Computed values

thermal atomic layer deposition of HfSi on the silicon-terminated HfSi(210) surface (lattice parameters b < c < a) using HfF4 followed by SiH2Cl2, doses: 10 Pa for 2 s then 100 Pa for 10 s, with 5 s purges by a mean-field microkinetic model on r²SCAN+rVV10//rev-vdW-DF2 (worse than guessing on published processes) (remark: this model missed its lab check; some by-products' volatility is assumed; no growth of HfSi; that may be false, as this functional puts deposition too far uphill) -> net Hf GPC at 400 °C 0.00 atoms/nm², net Si GPC at 400 °C 0.00 atoms/nm²